Computed values

TaVNbRu (Imma) by r2SCAN+SOC → theoretical energy gap 0.00 eV
TaHfSi (Fmmm) by HISS → electronic density of states near the Fermi level (within about 0.2 eV) 0.430 states/eV per atom
MgP4 (P21/c), at 7.5 GPa by M06-HF → theoretical energy gap 4.87 eV
Rh4Fe (I4/m) by r²SCAN (remark: not the ground state) → frequency of the lowest Γ-point optical mode (negative values denote imaginary frequencies) 157.0 cm^-1
Sc2RhPd (Fm-3m) by SG4 → electronic density of states near the Fermi level (within about 0.2 eV) 0.557 states/eV per atom, ⟨v_F⟩ 5.923 10⁵ m/s, ħω_p (directional average) 5.714 eV, product of resistivity and electron mean free path, averaged over directions 9.581 10⁻¹⁶ Ω m²
Sr4AlGa3O10 (Fmm2), using the Ca4AlGa3O10 cell parameters by DD-RSH-CAM → theoretical energy gap 6.18 eV
CsCl-type SrTe (Pm-3m) by HSE06 (remark: without LO-TO splitting) → highest Γ-point phonon frequency 75 cm^-1
MgTiRuIr (F-43m) by PBEsol → electronic density of states near the Fermi level (within about 0.2 eV) 0.703 states/eV per atom, ⟨v_F⟩ 4.417 10⁵ m/s, modulus of rigidity (Hill average) 90.41 GPa, Young's modulus E in the Hill approximation 235.7 GPa, elastic tensor component C11 312.6 GPa, elastic tensor component C12 143.2 GPa
PdNiGe (P4/nmm), (110) biaxial strain, ε = -0.75% by rev-vdW-DF2 → electronic density of states near the Fermi level (within about 0.2 eV) 0.168 states/eV per atom
Bi2TlO4F (C2/m), using the Bi2InO4F cell parameters by PBEsol → frequency of the lowest Γ-point optical mode (negative values denote imaginary frequencies) 58.21 cm^-1, mean electronic dielectric constant ε_∞ 6.694, orientationally averaged refractive index in the long-wavelength limit 2.587
Ba2Mn2FeCoP4 (C222) by HSE06 → frequency of the lowest Γ-point optical mode (negative values denote imaginary frequencies) 80.34 cm^-1
Nb3CuRh2 (C2/m) by HSE06 → electronic density of states near the Fermi level (within about 0.4 eV) 0.645 states/eV per atom, energy relative to the composition-weighted average of NbRh and NbCu in their P2/m forms 0.333 meV atom⁻¹
RhNiCuAl3 (P4mm) by r²SCAN → frequency of the lowest Γ-point optical mode (negative values denote imaginary frequencies) 124.9 cm^-1
Cs2CaTeS (Ima2) by HSE12 → reciprocal of the direction-averaged inverse hole effective mass 1.106 m0, maximum phonon frequency at Γ (simulation cell) 288.0 cm^-1
AgZnAlTe3 (Cm) by r2SCAN+rVV10 → effective mass of electrons 0.14 m0
HgZnCdSe3 (Cc), +2% [010] uniaxial strain by Stillinger-Weber (force field) → frequency of the lowest Γ-point optical mode (negative values denote imaginary frequencies) 59.41 cm^-1